With DFT (r2SCAN), we obtain for Mg diffusion along the coincidence interface of Mo(001) with TiN(001) (lattices matched 8:9 by surface cells, in-plane rotation 45°, TiN lattice strained to fit by -0.7% and -0.7%) (remark: this method missed its lab check; an idealized interface) a migration barrier of the Mg_Mo–V_Mo complex in the [010] direction of 1.76 eV, a migration barrier of the Mg_Mo–V_Mo complex in the [-100] direction of 1.76 eV, a Mg interstitial(cy) migration barrier along [010] of 1.74 eV and a Mg interstitial(cy) migration barrier along [-100] of 1.74 eV.